{"compound": "As substituting for Si at the Σ5 (001) twist grain boundary in diamond-cubic Si", "system": "substituting for Si 0.7 Å from the boundary plane, charge 0, one solute atom per 1.48 nm²", "method": "r2SCAN meta-GGA", "remark": "not checked against measurements; a carrier is delocalized, so it depends on the cell's size", "E_seg relative to a substitutional site in bulk Si (negative if bound) [eV]": -0.19}